Simulation summary

the gas-phase DEA reaction W(CF3)Cl5 + e⁻ → W(CF3)Cl4⁻ + Cl was studied in PBE0-D3(BJ)//ωB97X-D3(BJ) (remark: not checked against measurements), where its minimum energy thermochemically required for the reaction at 0 K equals -1.40 eV.
gaseous MoCpCl2 (name: dichloro(cyclopentadienyl)molybdenum) was studied in binary-encounter-Bethe (BEB) theory on Hartree-Fock orbitals with an ωB97M-V threshold (remark: not checked against measurements; Hartree-Fock's electronic state may differ from DFT's), where its electron-impact ionisation rate coefficient for Maxwellian electrons at kT = 2 eV equals 6.3e-16 m³/s, its electron-impact ionisation rate coefficient for Maxwellian electrons at kT = 3 eV equals 4.7e-15 m³/s, its electron-impact ionisation rate coefficient for Maxwellian electrons at kT = 5 eV equals 2.9e-14 m³/s and its electron-impact ionisation rate coefficient for Maxwellian electrons at kT = 10 eV equals 1.5e-13 m³/s.
CH3N(C)CHCH(O)N(CH)CH3 adsorbed on Co(0001) was studied in rev-vdW-DF2, where its sum of net atomic Bader charges over the adsorbate equals -1.45 e, its ΔΦ_ads at an area of 0.85 nm² per adsorbate equals -1.75 eV and its harmonic ν_max of the adsorbate equals 3033 cm^-1.
A Zn atom (bonded to 5 O at 1.92 to 2.35 Å) in InGaZnO4 (amorphous, low density, 5.53 g/cm³) (defect-free, melt-quenched sample 3) was studied in r2SCAN (remark: such values missed their lab check; a learned potential made the glass), where its ⁶⁷Zn quadrupole coupling C_Q (eQV_zz/h) equals 15.3 MHz and its η (EFG) equals 0.65.
γ-CuTi-type ZrAg (r2SCAN-relaxed structure) was studied in r²SCAN with spin–orbit coupling, where its ballistic conductance per unit area across the (001) plane equals 0.467 ×10¹⁵ S/m², its ballistic conductance per unit area across the (100) plane equals 0.601 ×10¹⁵ S/m², its ballistic conductance per unit area across the (110) plane equals 0.575 ×10¹⁵ S/m², its ballistic conductance per unit area across the (101) plane equals 0.582 ×10¹⁵ S/m² and its ballistic conductance per unit area across the (111) plane equals 0.575 ×10¹⁵ S/m².
Within rev-vdW-DF2, SiHBr3 adspecies on the Si termination of C54 TiSi2(111) (remark: some starts fell apart, so it may be short-lived) is found to have a ΔE_ZPE,ads of 0.02 eV, a sum of net atomic Bader charges over the adsorbate of -0.03 e, a ΔΦ_ads at an area of 1.36 nm² per adsorbate of -0.24 eV and a harmonic ν_max of the adsorbate of 2211 cm^-1.
Within r²SCAN+rVV10//rev-vdW-DF2, AlH2(CH3) on Al-terminated γ-TiAl(110) (remark: the same calculation in rev-vdW-DF2 missed its lab check on binding energies; the slab's lower magnetic state isn't used) is found to have an adsorption Gibbs free energy ΔG_ads(T, p) at T = 200 °C and p = 10 Pa, harmonic approximation of -1.00 eV, an adsorption Gibbs free energy ΔG_ads(T, p) at T = 300 °C and p = 10 Pa, harmonic approximation of -0.74 eV and an adsorption Gibbs free energy ΔG_ads(T, p) at T = 400 °C and p = 10 Pa, harmonic approximation of -0.48 eV.
A B-on-Si substitution in 3C-silicon carbide (global-minimum configuration found for each charge state) was studied in DD-r²SCAN (remark: not checked against measurements), where its V_rel (q = -1, E_F = VBM) equals -6.0 Å³, its relaxation volume at charge -1, Fermi level at the bottom of the conduction band equals -5.7 Å³, its ∂E^f/∂ε_biax, (001) plane, tensile ε > 0, q = -1, E_F = VBM equals 118 meV/% and its strain sensitivity of the charged-state formation energy at the VBM, q = -1, uniaxial tensile stress along [110], signed per unit tensile strain equals 62 meV/%.
An In atom (neighbours O at 2.09, 2.12, 2.13, 2.15, 2.24 and 2.32 Å; nearest metal Ga at 2.96 Å) in a-In–Ga–Zn–O with cation ratio In:Ga:Zn = 2:2:1 (defect-free, melt-quenched sample 5) was studied in HSE06 ΔSCF on r²SCAN geometries (remark: not checked against measurements; a learned potential made the glass), where its ΔE_B(In 3d) with respect to the pristine-film In average equals -0.46 eV.
An In-on-Si substitution in cobalt monosilicide in P213, #198 was studied in RPBE + defect scattering theory (remark: not checked against measurements; only the initial slope, as a whole at.% may add far less), where its specific residual resistivity (dilute limit) equals 132 μΩ cm per at.%.
Within PBEsol, the polar Pca2₁ phase of Hf0.5Zr0.5O2 with 3.12 cat.% Pb and compensating vacancies on 1.56% of O sites (0 GPa, Zr16Hf15PbO63 quasirandom supercell, single configuration) (remark: not checked against measurements) is found to have a mean high-frequency relative permittivity of 5.41.
YCo2Si2 in I4/mmm was studied in PBEsol (remark: not checked against measurements), where its S_F, summed over both spins equals 22.2 Å⁻², its v_F (Fermi-surface average) equals 4.42 ×10⁵ m/s and its N(E_F) equals 0.525 states/(eV atom).
Within LAK on r²SCAN geometries, an O atom (bonded to 2 In and 1 Ga at 1.80 to 2.21 Å) in a-In–Ga–Zn–O with cation ratio In:Ga:Zn = 2:1:1 (defect-free, melt-quenched sample 5) (remark: such values missed their lab check; a learned potential made the glass) is found to have a ¹⁷O quadrupole coupling constant (C_Q) of 4.63 MHz.
Sb(OEt)3 adsorbed on hydroxylated α-Al2O3(0001), with 15.3 bridging OH per nm² (molecular adsorption, coverage 0.73 nm⁻²) was studied in rev-vdW-DF2//r²SCAN+rVV10 (remark: not checked against measurements), where its adsorption energy (negative if bound) equals -1.27 eV.
Within PBEsol, the band of the Si-O stretch of OH bonded to Mo and Si (mixed with the motion of the slab's own bonds; one mode per cell) at the reacting site before the step O-H* + O-MoCl4* → (O)2MoCl3* + HCl (earlier: MoCl5 binds at O-H and loses Cl as HCl) on amorphous SiO2 with 4.1 OH per nm² (1.5 nm² cell) (remark: one small patch, and a learned potential made the glass) is found to have an average bond length for the stretching mode of 1.674 angstrom.
An In atom (bonded to 5 O; 3.87 Å from the defect) at an O vacancy holding two H (charge 0; as two H on metals; the missing O was bonded to 2 In and 1 Zn; nearest metals In at 2.1 Å, In at 2.1 Å, Zn at 2.2 Å, In at 3.2 Å and Zn at 3.2 Å) in a-In–Ga–Zn–O with cation ratio In:Ga:Zn = 5:1:3 was studied in r2SCAN (remark: such values missed their lab check, which had only other elements; a learned potential made the glass), where its C_Q (e²qQ/h) of ¹¹⁵In equals 180 MHz and its η (EFG) equals 0.31.
Within HSE06, P on O's site in wurtzite BeO in P63mc (neutral, 1 unpaired electron) (remark: its small supercell probably lowers the symmetry; from a small supercell, whose images affect the defect strongly) is found to have an on-site spring constant k_min of phosphorus in the most compliant direction of 13.6 eV/Å², a middle eigenvalue of the on-site force-constant matrix of P of 26.8 eV/Å² and a P self-force constant along the stiffest principal axis of 27.7 eV/Å².
the reaction cyclo[CCCCHCH]* → CCHCHCC* on Ru(10-15) was studied in harmonic transition-state theory on optB88-vdW//rev-vdW-DF2 (remark: the same calculation in rev-vdW-DF2 missed its lab check on barriers), where its log10 of the forward rate coefficient in s⁻¹ at 200 °C equals 11.6, its log10 of the forward rate coefficient in s⁻¹ at 300 °C equals 11.9, its log10 of the forward rate coefficient in s⁻¹ at 400 °C equals 12.1 and its log₁₀ of the backward rate constant k_b (s⁻¹) at 300 °C equals 1.7.
Within PBEsol ΔSCF on r²SCAN+rVV10 geometries, an In atom (bonded to 3 C, and to 3 Mo of the surface) of intact adsorbed InMe3 on clean Mo(110) surface (at a coverage of 0.89/nm²) (remark: not checked against measurements; partly dissociated, with a bond stretched by over 18%; at best metastable, as a reacted form is lower) is found to have a core-level In 3d5/2 binding-energy shift (relative to In bonded to 3 C in gaseous InMe3, after adding the adsorbate-free surface's work function) of -2.23 eV.
gas-phase dissociative attachment (e + BH2(SiH3) → SiH3⁻ + BH2) was studied in B2GP-PLYP-D3(BJ)//ωB97X-D3(BJ) (remark: not checked against measurements), where its minimum energy thermochemically required for the reaction at 0 K equals 2.33 eV.
A Ni-on-Ga substitution in gallium(III) nitride (charge -1, spin 1, about C1 symmetry, nucleus: N with 3 Ga at 1.90 to 1.92 Å and 1 Ni at 2.01 Å, 2.01 Å from the atom with the most spin, the lower in isotropic coupling's size of 2 such) was studied in HSE06, where its isotropic part of the nitrogen-14 hyperfine tensor equals 6.06 MHz, its ¹⁴N anisotropic hyperfine constant b (A∥ = a + 2b) equals 1.47 MHz, its e²Qq/h (¹⁴N) equals -1.00 MHz, its quadrupole asymmetry parameter equals 0.17, its spin density integrated over the atom's Voronoi cell equals 0.056 electrons and its N_s↑ − N_s↓ in the atom's PAW sphere equals 0.004 electrons.
An O atom (bonded to 4 Zn; 3.31 Å from the defect) at an O vacancy holding two H (charge +2; as one H on metal and a hydroxyl; the missing O was bonded to 2 Ga and 1 Zn; nearest metals Ga at 1.8 Å, Ga at 1.9 Å, Zn at 2.3 Å, Zn at 2.7 Å and Zn at 3.6 Å) in amorphous oxide of Ga and Zn in the atomic ratio 1:2 was studied in r2SCAN (remark: not checked against measurements; a learned potential made the glass; without the cell's charged background, about 0.2 eV higher per unit of positive charge; with the core hole its sign may differ), where its initial-state contribution to the O 1s binding energy shift from the average over O atoms in the defect-free film equals 0.49 eV and its ΔE_B(O 1s, initial state) with respect to the same site in the defect-free cell equals 0.40 eV.
Within PBE0-D3(BJ)//ωB97X-D3(BJ), the reaction CHF2CHF2(g) + e⁻ → CHF2CHF(g) + F⁻(g) (parent molecule: 1,1,2,2-tetrafluoroethane) (remark: not checked against measurements) is found to have a minimum energy thermochemically required for the reaction at 0 K of 1.71 eV.
Within PBEsol on r²SCAN geometries, the mean line of the regular Ti atoms inside the electrode in a stack of TiN(001)/a-SiO2/TiN(001) MIM structure with 1.7 added oxygen atoms per nm² (remark: one small model of the interface) is found to have a standard deviation of the site-resolved initial-state Ti 2p XPS shifts of 0.05 eV.